[DFT-HSE06] Sr3In2As4 in C2/m: mean distance from Sr to its 5 nearest neighbours = 3.165 Å